DFT results

## cluster of 3 Ta atoms on a MoTe2 monolayer, no chemical reaction with the support
rev-vdW-DF2 results
remark: the same calculation in r2SCAN+rVV10 missed its lab check; rests on an intact structure that is metastable against reacting with the surface
energy difference between heaped or upright and flat-lying structures (former minus latter): 0.77 eV

## Mg 6-atom cluster on the bare (001) face of tetragonal W2N (β-Mo2N-type), no chemical reaction with the support
r2SCAN+rVV10 results
remark: this method missed its lab check; a larger cell may hold a lower, longer shape; the program warned about an electronic state; the slab's magnetism may be an artefact; the surface is metastable, as it has a lower form
energy difference between heaped or upright and flat-lying structures (former minus latter): 1.47 eV